Computed values

Tl2PdSnSe4 (space group I4/mcm) by HSE06 hybrid DFT => calculated electronic band gap 0.74 eV
orthorhombic Ca₂HfO₄ (space group Pbam) by HSEsol => calculated electronic band gap 5.42 eV
NbN (space group Pm-3m) by r2SCAN meta-GGA => calculated electronic band gap 0.00 eV [experimental value: NbN (phase not stated): band gap 0 eV (a metal, no gap)]
Hg10GeTcSe4S8 (space group Pc) by HSE06 hybrid DFT => calculated electronic band gap 0.91 eV